First-principles data

compound, case, functional, remark, shortest non-bonded adsorbate H to surface In distance [angstrom], "largest Ge-H bond length change, adsorbed minus free molecule [angstrom]"
"GeH4 adsorbed on fluorinated bixbyite In2O3(111), with 3.4 bridging F per nm²", "coverage 0.56 per nm², intact", r2SCAN+rVV10, "at best metastable, as a reacted form is lower in r2SCAN+rVV10", 2.55, 0.011